DFT results

| formula | space group | functional | remark | result | experiment |
|---|---|---|---|---|---|
| BaMgSb2Sr | Cmc21 | r2SCAN and r2SCAN+rVV10 | - | optical permittivity ε_opt 8.68; ionic contribution to the dielectric constant 6.67; index of refraction 2.95; refractive index anisotropy (Δn) 0.070; sub-gap reflectivity R 0.243; electronic polarizability αe 30.4 Å³ per formula unit | - |
| F2OSi | Pnna | hybrid DFT (HSE06) | - | optical permittivity ε_opt 1.74; index of refraction 1.32; refractive index anisotropy (Δn) 0.040; sub-gap reflectivity R 0.019; electronic polarizability αe 3.05 Å³ per formula unit | - |
| changchengite (BiIrS) | - | hybrid DFT (HSE06) | - | optical permittivity ε_opt 17.0; index of refraction 4.13; refractive index anisotropy (Δn) 0.000; sub-gap reflectivity R 0.372; electronic polarizability αe 11.9 Å³ per formula unit | - |
| Cu2ScO4 | I41/a | r2SCAN and PBEsol+U | - | optical permittivity ε_opt 10.0; ionic contribution to the dielectric constant 7.21; index of refraction 3.17; refractive index anisotropy (Δn) 0.580; sub-gap reflectivity R 0.270; electronic polarizability αe 12.4 Å³ per formula unit | - |
| AgPSe3 | C2/m | hybrid DFT (HSE06) | - | optical permittivity ε_opt 8.72; index of refraction 2.95; refractive index anisotropy (Δn) 0.435; sub-gap reflectivity R 0.244; electronic polarizability αe 20.2 Å³ per formula unit | - |
| Ag3F7Pt | Cm | DFT (r2SCAN) | - | optical permittivity ε_opt 3.66; ionic contribution to the dielectric constant 5.09; index of refraction 1.91; refractive index anisotropy (Δn) 0.095; sub-gap reflectivity R 0.098; electronic polarizability αe 17.8 Å³ per formula unit | - |
| cobalt aluminum oxide | Fd-3m | PBEsol+U | - | optical permittivity ε_opt 3.72; ionic contribution to the dielectric constant 5.57; index of refraction 1.93; refractive index anisotropy (Δn) 0.000; sub-gap reflectivity R 0.101; electronic polarizability αe 7.56 Å³ per formula unit | refractive index 1.74 (pigment, visible light) |
| BaCdS2 | Pnma | r2SCAN and r2SCAN+rVV10 | - | optical permittivity ε_opt 5.54; ionic contribution to the dielectric constant 24.6; index of refraction 2.35; refractive index anisotropy (Δn) 0.015; sub-gap reflectivity R 0.163; electronic polarizability αe 15.1 Å³ per formula unit | - |
| FeGa2Se4 | P-42m | r2SCAN and PBEsol+U | - | optical permittivity ε_opt 8.06; ionic contribution to the dielectric constant 2.61; index of refraction 2.84; refractive index anisotropy (Δn) 0.000; sub-gap reflectivity R 0.230; electronic polarizability αe 28.4 Å³ per formula unit | - |
| AlSr2Te5Y | Cmc21 | hybrid DFT (HSE06) | - | optical permittivity ε_opt 6.86; index of refraction 2.62; refractive index anisotropy (Δn) 0.077; sub-gap reflectivity R 0.200; electronic polarizability αe 47.0 Å³ per formula unit | - |
| tetragonal double perovskite Sr2CdWO6 | I4/m | DFT (r2SCAN) | has imaginary modes | optical permittivity ε_opt 4.32; index of refraction 2.08; refractive index anisotropy (Δn) 0.014; sub-gap reflectivity R 0.123; electronic polarizability αe 17.1 Å³ per formula unit; ωLO,max 757 cm⁻¹ | - |
| kiddcreekite Cu6S8SnW | - | DFT (r2SCAN) | - | optical permittivity ε_opt 7.34; ionic contribution to the dielectric constant 1.01; index of refraction 2.71; refractive index anisotropy (Δn) 0.000; sub-gap reflectivity R 0.212; electronic polarizability αe 51.1 Å³ per formula unit | - |
| FInO4Se | C2/m | hybrid DFT (HSE06) | - | optical permittivity ε_opt 2.66; index of refraction 1.63; refractive index anisotropy (Δn) 0.059; sub-gap reflectivity R 0.058; electronic polarizability αe 8.95 Å³ per formula unit | - |
| AgCr2GaO8 | P-3 | hybrid DFT (HSE06) | - | optical permittivity ε_opt 3.85; index of refraction 1.96; refractive index anisotropy (Δn) 0.188; sub-gap reflectivity R 0.106; electronic polarizability αe 18.7 Å³ per formula unit | - |
| AsBa2MgP | Cmc21 | hybrid DFT (HSE06) | - | optical permittivity ε_opt 7.56; index of refraction 2.75; refractive index anisotropy (Δn) 0.080; sub-gap reflectivity R 0.218; electronic polarizability αe 25.5 Å³ per formula unit | - |
| CrInO6Sb | P42nm | hybrid DFT (HSE06) | - | optical permittivity ε_opt 5.25; index of refraction 2.29; refractive index anisotropy (Δn) 0.027; sub-gap reflectivity R 0.154; electronic polarizability αe 14.2 Å³ per formula unit | - |